According to PET-OMAD-S (machine-learned potential), CdPb3SSeTe2 [Fmmm, #69] has a volume of 30 Å³ per atom.